Calculated properties

r²SCAN run on ordered Sn₀.₂Ge₀.₈Se₀.₂Te₀.₈ (Cm), ε_biax = +2% in the (010) plane, all other strains zero finished: mean distance to the closest neighbouring atom = 2.787 Å, shortest Te–X distance (X in the first shell) = 2.822 Å, longest Te bond length in the first coordination shell = 3.456 Å
r2SCAN+D3(BJ) run on ordered Mg₀.₃₇₅Cd₀.₁₂₅Zn₀.₅O (Pm) finished: calculated band gap Eg = 1.68 eV
PET-OMAD-S (machine-learned potential) run on NbO₂, 2D form, uniaxially strained by -1.6% along a shortest lattice vector finished: strain-induced change in total energy = 2.637 meV per atom, uniaxial membrane stress (negative in compression) = -2.097 N/m
SevenNet-l3i5 (machine-learned potential) run on ordered Si₀.₇₅Ge₀.₂₅O₂ (C2) finished: V/N = 15.4 Å^3/atom
PBE run on HfO₂ (P4₂/nmc) (remark: doubtful: it includes the strain energy of another functional's geometry) finished: formation enthalpy = -3.58 eV/atom [measured: HfO2 (monoclinic, P21/c): formation enthalpy -1113 kJ/mol (298 K)]
PBEsol run on Pb₆SiO₈ (P6₃mc) (remark: doubtful) finished: orientationally averaged effective hole mass (harmonic average) = 2.593 m_e
CHGNet 0.3.0+D3(BJ) (machine-learned potential) run on K2NiF4-type SnBa₂O₄, (001) biaxial strain, ε = -1.2% finished: lowest ω_opt(Γ) (< 0 if imaginary) = 68.03 cm^-1
PET-MAD-S 1.6 (machine-learned potential) run on NaLaAl2Ge2 (Pmm2) finished: formation enthalpy = -0.44 eV/atom
GFN1-xTB (tight binding) run on ordered InP₀.₂₅As₀.₇₅ (Cmm2), (100) biaxial strain, ε = +1.2% finished: V/N = 28.0 Å^3/atom
r²SCAN run on ZrSi₄GeN₈ (I-4), (001) biaxial strain, ε = +1.6% finished: electron band mass = 0.49 m_e
PBEsol+SOC run on InAg (R-3m) finished: density of states N(E) averaged over approximately EF ± 0.2 eV = 0.372 states/eV per atom, ⟨vF⟩ = 11.42 10⁵ m/s
PBEsol run on cubic TiSrO₃, ε_[110] = +2%, uniaxial finished: orientationally averaged effective hole mass (harmonic average) = 1.136 m_e, strain-induced change in total energy = 4.163 meV per atom, stress along the uniaxial loading direction (positive for tension) = 5.577 GPa